transition-state theory on RPBE with rev-vdW-DF2's prefactor gives an isolated P adatom on clean Ta-terminated θ-TaN(0001) (remark: the same calculation in r2SCAN+rVV10 missed its lab check on barriers) a hopping rate per path in the easiest direction at 25 °C of 19 s⁻¹, a hopping rate per path in the easiest direction at 100 °C of 3800 s⁻¹, a hopping rate per path in the easiest direction at 250 °C of 1.6e+06 s⁻¹ and a hopping rate per path in the easiest direction at 400 °C of 4.5e+07 s⁻¹.

transition-state theory on RPBE with r2SCAN+rVV10's prefactor predicts that a single Mo adatom on Cu(111) with 0.25 ML Sn substituted into the top layer (remark: not checked against measurements; functionals disagree on its spin; the added element's arrangement is assumed) has a hopping rate per path in the easiest direction at 25 °C of 4.6e+07 s⁻¹, a hopping rate per path in the easiest direction at 100 °C of 3.8e+08 s⁻¹, a hopping rate per path in the easiest direction at 250 °C of 4.1e+09 s⁻¹ and a hopping rate per path in the easiest direction at 400 °C of 1.6e+10 s⁻¹.

transition-state theory on RPBE predicts that an isolated Ru adatom on strained Co(0001) (in-plane ε_xx = ε_yy = −1.5%) (remark: not checked against measurements; only a scale, as the barrier is under 3 kT) has a hopping rate per path in the easiest direction at 250 °C of 1.7e+11 s⁻¹ and a hopping rate per path in the easiest direction at 400 °C of 2.9e+11 s⁻¹.

transition-state theory on PBEsol with r2SCAN+rVV10's prefactor predicts that a single Ir adatom on W(100) (remark: the same calculation in r2SCAN+rVV10 missed its lab check on barriers) has a hopping rate per path in the easiest direction at 25 °C of 1.1e-14 s⁻¹, a hopping rate per path in the easiest direction at 100 °C of 2.1e-09 s⁻¹, a hopping rate per path in the easiest direction at 250 °C of 0.0022 s⁻¹ and a hopping rate per path in the easiest direction at 400 °C of 4.6 s⁻¹.